DFT results

Zr₃Pb in I4/mmm, #139 by r2SCAN, harmonic => r2SCAN frequency of the lowest optical mode at Γ (negative values denote imaginary frequencies) 105 1/cm, largest vibrational wavenumber at the Brillouin-zone centre (r2SCAN, LO shift omitted) 196 1/cm, minimum r2SCAN phonon frequency at cell-doubling zone-boundary points (negative if imaginary) 53 1/cm, r²SCAN minimum phonon frequency (negative if imaginary, otherwise set to 0) 0 1/cm, highest phonon frequency calculated with r2SCAN 196 1/cm, average phonon frequency (r2SCAN) 124 1/cm
Ba₂SrI₆ in I4/mmm, #139 by r2SCAN+rVV10, harmonic => r2SCAN frequency of the lowest optical mode at Γ (negative values denote imaginary frequencies) 25 1/cm, largest vibrational wavenumber at the Brillouin-zone centre (r2SCAN, LO shift omitted) 118 1/cm, minimum r2SCAN phonon frequency at cell-doubling zone-boundary points (negative if imaginary) 6 1/cm, r²SCAN minimum phonon frequency (negative if imaginary, otherwise set to 0) 0 1/cm, highest phonon frequency calculated with r2SCAN 127 1/cm, average phonon frequency (r2SCAN) 69 1/cm
HfTe in P-6m2, element: Te by r2SCAN+rVV10, harmonic => r2SCAN frequency of the lowest optical mode at Γ (negative values denote imaginary frequencies) 181 1/cm, largest vibrational wavenumber at the Brillouin-zone centre (r2SCAN, LO shift omitted) 181 1/cm, minimum r2SCAN phonon frequency at cell-doubling zone-boundary points (negative if imaginary) 68 1/cm, r²SCAN minimum phonon frequency (negative if imaginary, otherwise set to 0) 0 1/cm, highest phonon frequency calculated with r2SCAN 198 1/cm, average phonon frequency (r2SCAN) 135 1/cm
LaNi₄Sn₂ in I4/mcm, #140, element: Sn by r2SCAN, harmonic => r2SCAN frequency of the lowest optical mode at Γ (negative values denote imaginary frequencies) 74 1/cm, largest vibrational wavenumber at the Brillouin-zone centre (r2SCAN, LO shift omitted) 261 1/cm, minimum r2SCAN phonon frequency at cell-doubling zone-boundary points (negative if imaginary) -17 1/cm, r²SCAN minimum phonon frequency (negative if imaginary, otherwise set to 0) -17 1/cm, highest phonon frequency calculated with r2SCAN 266 1/cm